Sn4N in Cmmm by r2SCAN => energy of formation 0.49 eV per atom
ScZrN2 in R-3m, No. 166 by HSE06 => energy of formation -2.00 eV per atom
α-VIr in Cmmm, No. 65 by optB86b-vdW (remark: doubtful: it includes the strain energy of another functional's geometry) => energy of formation -0.54 eV per atom
Zr2Ru3In in P4/mmm, No. 123 by HSE06 => energy of formation -0.69 eV per atom
ZnIn2 in I4/mcm, No. 140 by HSE06 => energy of formation 0.02 eV per atom
Li2MgC2O6 in R-3m, No. 166 by MACE-MPA-0 (machine-learned potential) => energy of formation -2.01 eV per atom
NaBaIrH6 in F-43m by PBEsol => energy of formation -0.57 eV per atom
Ca2Cd3Se4Te in Cm, No. 8 by SevenNet-l3i5 (machine-learned potential) => energy of formation -1.03 eV per atom